[r2SCAN] AlBa2LiGe2 in Ibam: mean atomic volume = 27.1 Å³ per atom
[r2SCAN] PtRhFeMo in I-4m2: number of 5d electrons per platinum atom in filled states = 8.8, band center ε_5d − E_F of occupied Pt states = -4.38 eV
[r2SCAN+rVV10] Na3Sc3ZrTe8 in R-3m: E_above_hull = 13 meV atom⁻¹, E_coh = 4.13 eV atom⁻¹, ρ_calc = 4.88 g/cm3, ΔE_f with SOC = -1.318 eV atom⁻¹
[r2SCAN] ZnCaOSe in Pnma: energy separation between the two highest valence bands = 0.07 eV